DFT results

HfTiSi4 (space group Amm2), (010) slab, 7.2 Å slab / SevenNet-l3i5 (machine-learned potential) / surface energy: 2.00 J/m²